With DD-PBE0 on HSE06 geometries, we obtain for Al-site Fe (Fe_Al) in AlN (charge 0, spin 5/2, about C3v symmetry, nucleus: Al with 4 N at 1.88 to 1.90 Å, 3.09 Å from the atom with the most spin, mean of 3 alike) a quadrupole coupling eQVzz/h of ²⁷Al of 1.72 MHz and a net spin on the atom (in its Voronoi cell) of 0.009 electrons.